Simulation summary

According to r2SCAN, rhombohedral SnSi6C7 [R3m, rhombohedral] (remark: without LO-TO splitting) has a highest-frequency Γ mode without LO–TO splitting of 959 1/cm. At the LDA level, tetragonal BaCdAgGe2 [I-4m2, tetragonal] shows a density of electronic states g(E) within roughly 0.2 eV on either side of the Fermi level of 0.279 states/eV per atom. At the r2SCAN level, monoclinic Ta9Sn2Pb [C2/m, monoclinic] (biaxial ε_∥ = -3.6%, (100) plane) (remark: without LO-TO splitting) shows a highest-frequency Γ mode without LO–TO splitting of 214 1/cm. According to r2SCAN+D3(BJ)-ATM, Be2Zn2Se3S [Cm] has a directionally averaged hole effective mass (harmonic mean) of 0.399 m₀. At the r2SCAN level, monoclinic ordered AgAlS0.5Se1.5 [C2, monoclinic] (+3.6% strain applied along the [100] axis) shows a first-shell S bond distance (max.) of 2.549 Å and an average lateral strain of -1.314 %. At the optB88-vdW level, YInSSe [R3m] shows a calculated minimum vertical band gap of 2.031 eV. According to mBEEF, rhombohedral ordered Mg0.5Cd0.5S [R3m, rhombohedral] has a cell volume per atom of 24.1 Å³/atom. According to LDA, monoclinic PtSBr2 [P21/m, monoclinic] (biaxial ε_∥ = +2%, (100) plane) has a calculated minimum vertical band gap of 1.175 eV.